Computed values

[DFT (r2SCAN)] InGaSc4N6 [Cm]: density = 4.661 g/cm^3, average nearest-neighbor distance = 2.072 Å, length of lattice vector a = 11.20 Å, lattice parameter b = 3.615 Å, lattice parameter c = 7.898 Å, angle between the a and c axes of the conventional cell = 91.80 degrees